Simulation summary

At the level of a mean-field microkinetic model on optB88-vdW//rev-vdW-DF2 (worse than guessing on published processes), thermal ALD of Ir on Ir(211) from Ir(EtCp)(cod), then O2, then H2 (doses: 10 Pa for 2 s then 100 Pa for 10 s then 100 Pa for 10 s, with 5 s purges, cod: 1,5-cyclooctadiene) (remark: this model missed its lab check; every site acts as a step edge in the model; the precursor already loosens a ligand as it lands; the model has no sink for the precursor's carbon, so any that stays limits growth; no growth of Ir; that may be false, as this functional puts deposition too far uphill) shows a net Ir deposition per ALD cycle at 200 °C of 0.012 atoms/nm² and a net Ir deposition per ALD cycle at 300 °C of 0.0069 atoms/nm².